DFT results

m-ZrO2, C_O–H_i, charge +3, on the O site with 3 Zr at 2.05 to 2.16 Å, atom: C with 1 H at 1.09 Å, 2 O at 1.44 to 1.46 Å and 3 Zr at 2.24 to 2.77 Å, part of the defect | PBEsol ΔSCF on r²SCAN geometries (remark: such values missed their lab check; less sure, as charge may have moved towards the hole) | C 1s core-level binding energy shift relative to interstitial C in charge state +4: -4.78 eV
hydroxylated anatase TiO2(001), with 4.7 terminal OH per nm², C atom (bonded to 3 H and N; one of 2 alike) of intact adsorbed HNMe2, coverage 0.78 per nm² | PBEsol ΔSCF on r²SCAN+rVV10 geometries (remark: not checked against measurements; the real surface's full reconstruction is left out; at best metastable, as a reacted form is lower) | C 1s CLS referenced to C bonded to 3 H and N in free HNMe2 molecule: -0.27 eV
bare (0001)-oriented cobalt surface, C atom (in C6H5S; bonded to H and 2 C, and to Co of the surface; C-C 1.43 to 1.44 Å, C-surface Co 2.04 Å; one of 2 alike) of reacted PhSH (split into C6H5S (on Co) and H (on Co)), adsorbed at a surface density of 1.19 × 10¹⁴ per cm² | PBEsol ΔSCF on r²SCAN+rVV10 geometries (remark: not checked against measurements; other products may be lower) | core-level C 1s binding-energy shift (relative to C bonded to H and 2 C in gaseous PhSH, C-C 1.39 Å, the higher in binding energy of 2 such, after adding the adsorbate-free surface's work function): -0.95 eV
F–Si(100)(2×1) with one Si–F bond per dimer atom, C atom (in C2H6N; bonded to 3 H and N; one of 2 alike) of reacted ZrCp(NMe2)3 (split into C9H17FN2Zr (with F from the slab, on F) and C2H6N (on Si)), adsorbed at a surface density of 0.85 × 10¹⁴ per cm² | r²SCAN ΔSCF on r²SCAN+rVV10 geometries (remark: not checked against measurements; other products may be lower) | XPS chemical shift of C 1s relative to carbon bonded to 3 H and N in gaseous cyclopentadienyl tris(dimethylamino)zirconium: 0.21 eV | initial-state part of the C 1s shift (relative to C bonded to 3 H and N in gaseous ZrCp(NMe2)3): 1.52 eV | final-state (screening) component of the C 1s core-level shift relative to C bonded to 3 H and one N neighbour in gaseous cyclopentadienyltris(dimethylamino)zirconium: -1.31 eV
bare Pd(111), C atom (bonded to H, O and 2 C) of intact adsorbed iPrOH, coverage 0.95 per nm² | r²SCAN ΔSCF on r²SCAN+rVV10 geometries (remark: not checked against measurements) | core-level C 1s binding-energy shift (relative to C bonded to H, O and 2 C in gaseous iPrOH, after adding the adsorbate-free surface's work function): -0.65 eV | initial-state part of the C 1s shift (relative to C bonded to H, O and 2 C in gaseous iPrOH, after adding the adsorbate-free surface's work function): 1.46 eV | final-state (screening) part of the C 1s shift (relative to C bonded to H, O and 2 C in gaseous iPrOH, after adding the adsorbate-free surface's work function): -2.11 eV
bare (111)-oriented copper surface, C atom (in C10H14CuO4; bonded to O and 2 C; one of 4 alike) of the adsorbed product of the step Cu(acac)2 → Cu(acac)* + acac*, adsorbed at a surface density of 1.14 × 10¹⁴ per cm² | PBEsol ΔSCF on r²SCAN+rVV10 geometries (remark: not checked against measurements; the product may have lower forms) | XPS chemical shift of C 1s vs. C bonded to 4 H in CH4(g) (adsorbate-free surface work function added): -0.06 eV
0.25 ML O(fcc)/Ir(111)-(2×2), C atom (in C7H9; bonded to 3 C) of the adsorbed product of the step Ru(EtCp)2 → Ru(EtCp)* + EtCp*, adsorbed at a surface density of 0.98 × 10¹⁴ per cm² | RPBE ΔSCF on r²SCAN+rVV10 geometries (remark: not checked against measurements; the product may have lower forms) | core-level C 1s binding-energy shift (relative to C bonded to 3 C and Ru in gaseous Ru(EtCp)2, after adding the adsorbate-free surface's work function): -0.91 eV
4H-SiC substrate with its polar faces covered by nitrided SiO2, C atom (bonded to 4 Si at 1.86 to 2.00 Å; 2.8 Å from the defect's centre; 1.3 Å into the 4H-SiC from the interface at the Si face (0001) of 4H-SiC) at interstitial H (charge -1; 1.5 Å into the amorphous SiO2 from the interface at the Si face (0001) of 4H-SiC) in a stack | PBEsol ΔSCF on HSE06 geometries (remark: atoms' shifts narrowly missed their lab check; one small model of the interface; includes a wider rearrangement of the stack; atoms move off their sites) | C 1s CLS vs. the same atom with the defect absent: 0.49 eV | initial-state component of the C 1s CLS vs. the same atom in the defect-free cell: 0.69 eV | screening part of the defect-induced C 1s core-level shift (same atom, with vs. without the defect): -0.20 eV
hydroxylated w-ZnO(10-10), 3.0 OH_t + 3.0 OH_b + 3.0 H2O per nm², C atom (in C6H18N3Zr; bonded to 3 H and N; one of 6 alike) of the adsorbed product of the step O-H* + Zr(NMe2)4 → O-Zr(NMe2)3* + HNMe2, adsorbed at a surface density of 0.75 × 10¹⁴ per cm² | HSE06 ΔSCF on r²SCAN+rVV10 geometries (remark: not checked against measurements; the product may have lower forms) | C 1s core-level binding-energy shift relative to C bonded to 3 H and N in gaseous Zr(NMe2)4, averaged over 8 such atoms: -0.88 eV
clean a-InGaZnO4 slab, C atom (bonded to O and Co; C-O 1.16 Å, C-Co 1.72 Å) of intact adsorbed dicobalt hexacarbonyl tert-butylacetylene, adsorbed at a surface density of 0.86 × 10¹⁴ per cm² | r²SCAN ΔSCF on r²SCAN+rVV10 geometries (remark: not checked against measurements; one small patch, and a learned potential made the glass; less sure, as electrons probably drifted into a level that the hole pulls down) | core-level C 1s binding-energy shift (relative to C bonded to O and Co in gaseous CCTBA, a mean over 6 such atoms): 0.06 eV | final-state (screening) part of the C 1s shift (relative to C bonded to O and Co in gaseous CCTBA, a mean over 6 such atoms): -1.31 eV
bare monoclinic HfO2(001), C atom (bonded to 3 H and C; one of 3 alike) of intact adsorbed GaEt3, coverage 0.95 per nm² | r²SCAN ΔSCF on r²SCAN+rVV10 geometries (remark: not checked against measurements; the surface is metastable, as it has a lower form) | C 1s chemical shift ΔEb against C with 3 H and one C as neighbours in triethylgallium vapour: -0.52 eV | initial-state part of the C 1s shift (relative to C bonded to 3 H and C in gaseous GaEt3): 0.75 eV | C 1s CLS, final-state part, vs. C bonded to 3 H and C in GaEt3(g): -1.27 eV
bare β-Si3N4(0001), C atom (in C12H9Co2O6; bonded to O and Co, and to N of the surface; one of 2 alike) of reacted dicobalt hexacarbonyl tert-butylacetylene (split into C12H9Co2O6 (on N and Si) and H (on N)), coverage 0.67 per nm² | r²SCAN ΔSCF on r²SCAN+rVV10 geometries (remark: not checked against measurements; the surface is metastable, as it has a lower form; other products may be lower; less sure, as electrons probably drifted into a level that the hole pulls down) | core-level C 1s binding-energy shift (relative to C bonded to O and Co in gaseous CCTBA, a mean over 6 such atoms): -0.97 eV | final-state (screening) part of the C 1s shift (relative to C bonded to O and Co in gaseous CCTBA, a mean over 6 such atoms): -1.92 eV